DFT results

crystal; symmetry; case; functional; remark; result
baddeleyite-type HfO2; -; pair made of a Ba dopant on a Hf site and an O vacancy (BaHf–VO), O sublattice position coordinated by 3 Hf atoms, mean separation 2.08 Å, total spin magnetization 1 μB (charge state +1), 0 μB (charge state 0); DD-r2SCAN; "one charge is never the lowest (negative U); such values missed their lab check"; vertical optical emission energy, conduction band to defect, charge +1 before capture 4.00 eV
4H-SiC; -; pair made of an Al dopant on a Si site and a Ge dopant on a Si site (AlSi–GeSi), Si(h)–Si(h) pair, M = 1 μB (q = 0), M = 0 μB (q = -1); HISS; "the pair isn't bound at some charges; such values missed their lab check"; "vertical optical emission energy, conduction band to defect, charge 0 before capture 2.87 eV; Franck-Condon photoionization energy for hole release from charge 0 0.81 eV"
diamond cubic Si; Fd-3m; B on Si's site next to S on Si's site, net spin 0 μB at charge +1 and 1 μB at charge 0; r2SCAN meta-GGA; such energies were too low in their lab check; "vertical optical emission energy, conduction band to defect, charge +1 before capture 0.22 eV; vertical photoionisation energy for electron release from charge state 0 0.29 eV; vertical emission energy for radiative hole capture at charge state 0 0.49 eV; Franck-Condon photoionization energy for hole release from charge +1 0.55 eV"